First-principles data

Crystal	Symmetry	Case	Method	Remark	Result
AlN(101̄0) surface with every top-layer Al capped by one NH₂ and every top-layer N capped by one H	-	reaction N-AlMe(OiPr)* + H → N-AlMe(OCMe2)* + H2 (hydrogen abstraction by a radical; following N-H* + AlMe2(OiPr) → N-AlMe(OiPr)* + CH4; the grafted Al is bonded to one N and one NH2 of the surface), 0.93 nm² cell	ωB97M-V//r²SCAN+rVV10	not checked against measurements	reaction energy (from the separated reactants to the separated products) -0.45 eV; reaction energy (from the separated reactants to the adsorbed products, before desorption) -0.52 eV; desorption energy of the gaseous product 0.08 eV
CO adsorbate on non-crystalline Al₂O₃ with an areal density of 7.2 OH groups per nm²	-	coverage 0.90 per nm², intact	RPA@PBEsol//r²SCAN+rVV10	not checked against measurements; one small patch, and a learned potential made the glass; the surface is metastable, as it has a lower form	adsorption energy (negative if bound) -0.17 eV
gaseous Nb(OEt)4⁺	-	singlet, cation of: tetraethoxoniobium	ωB97X-D3(BJ)	-	zero-point energy 7.720 eV
reaction NO* → N* + O* on Si-terminated ZrSi2(021) (axes c < a < b)	-	-	rev-vdW-DF2	not checked against measurements; the surface itself rearranges	reaction energy (each species adsorbed separately) -3.23 eV
4H-SiC	P63mc	In on C's site, 4H polytype, hexagonal (h) C site, charge +1, 2 unpaired electrons, no free-carrier scattering, 1e20 defects/cm³, averaged over directions	PBEsol (partly with r²SCAN force constants) + T-matrix and Boltzmann transport	the same calculation in r2SCAN missed its lab check on dopants that give free carriers; the defect's scattering is probably a little low; leaves out scattering by the defect's spin or reorientation; from a small supercell, whose images affect the defect strongly; sensitive to a small gap between the defect's levels	lattice thermal conductivity at 300 K (with only the defect's force-constant change) 167 W/(m K)
P-doped silica glass (PSG, atomic P/Si = 1/8, Si₃₂P₄O₇₄ supercell)	-	reaction Si-O + H2 → Si-H + H-O of one molecule with one Si-O bond, at one 1.63 Å bond picked as typical, with the attacked Si bonded to 4 O, and the leaving O to 2 Si at an angle of 130° to the bond	r²SCAN+rVV10	barely checked against measurements; the glass is a bond-switching model; probably about 0.2 eV too low, to judge by coupled cluster on molecules	transition-state energy (relative to the free gas and the empty glass) 2.68 eV; activation barrier (from the molecule's lowest state beside the bond) 2.79 eV
Zr3Pd4	R-3	r2SCAN structure	r²SCAN + spin-orbit coupling + Boltzmann transport with a constant relaxation time	the same calculation in r2SCAN missed its lab check on Hall coefficients for a constant mean free path; a component's sign depends on the scattering that is assumed	ordinary weak-field Hall coefficient at 295 K (negative if electron-like) (field along a) 3.04 ×10⁻¹⁰ m³/C; ordinary weak-field Hall coefficient at 295 K (negative if electron-like) (field along c) -2.10 ×10⁻¹⁰ m³/C; ordinary weak-field Hall coefficient at 295 K (negative if electron-like) (averaged over directions) 1.33 ×10⁻¹⁰ m³/C
low-density amorphous structure of InGaZnO₄ at 5.24 grams per cubic centimetre	-	Ga atom (bonded to 4 O at 1.77 to 1.93 Å), defect-free, quenched sample 1	HSE06 on r²SCAN geometries	such values missed their lab check; a learned potential made the glass; the sign means little, as η is near 1	quadrupole coupling C_Q of ⁷¹Ga 23.2 MHz